bare rutile TiO2(110), ordered monolayer of the carboxylic acid C13H10O2 (R-COOH → RCOO* + H*, R = biphenyl-4-yl, H* on a surface anion), 2.61 molecules per nm², 1 per cell | rev-vdW-DF2 (remark: not checked against measurements; sensitive to the slab's thickness) | reaction energy per molecule relative to the uncoated surface and gas-phase molecules (negative = favorable): -2.18 eV | areal reaction energy ΔE/A (uncoated surface and gas as reference, ΔE < 0 favorable): -5.7 eV/nm²